Simulation summary

## pseudomorphic Si0.5Ge0.5 on Si(001), Ge atom (bonded to 1 Si at 2.41 Å and 2 Ge at 2.45 to 2.52 Å; 2.1 Å from the defect's centre; 6.2 Å into the Si0.5Ge0.5 from the interface) at a Si vacancy (charge -1; spin moment 1 μB; 4.9 Å into the Si0.5Ge0.5 from the interface) in a stack
HSE06 ΔSCF results
remark: atoms' shifts narrowly missed their lab check; one small model of the interface; the mean of any spin-split line
Ge 2p core-level shift relative to the mean binding energy inside defect-free Si₀.₅Ge₀.₅: -0.75 eV